At the PBEsol level, ordered AlP₀.₇₅As₀.₂₅ (space group R3m) shows a bulk modulus B0 of 83 GPa.

At the PET-MAD-S 1.6+D3(BJ) (machine-learned potential) level, Tl₂KCsSe₄ (space group I4) shows a bulk modulus B0 of 22 GPa.

According to PET-OMAD-S (machine-learned potential), Sn₂AuSrGe (space group I4mm) has a bulk modulus B0 of 58 GPa.

According to PBEsol, InYOS₂ (space group P4/nmm) has a bulk modulus B0 of 84 GPa.

According to GFN1-xTB (tight binding), Ge₅C₃ (space group P-43m) has a bulk modulus B0 of 121 GPa.

According to r2SCAN, IrVTa₅Sb (space group Pmm2) has a bulk modulus B0 of 219 GPa.

According to vdW-DF-cx, TeAsBr (space group P2₁/m) has a bulk modulus B0 of 30 GPa.

According to HSE06, MnCo (space group P4/mmm) (cell parameters taken from IrMn) (remark: doubtful) has a bulk modulus B0 of 77 GPa.

At the r²SCAN+D3(BJ) level, ScSeCl (space group Pmmn) shows a bulk modulus B0 of 33 GPa.

According to optB86b-vdW, Sc2RuAu (space group Fm-3m) has a bulk modulus B0 of 136 GPa.

At the MACE-MPA-0 (machine-learned potential) level, Ga₂Al₂Sc₃N₇ (space group R3m) shows a bulk modulus B0 of 220 GPa.

According to EAM (force field), PtCoAl (space group P-62m) has a bulk modulus B0 of 151 GPa.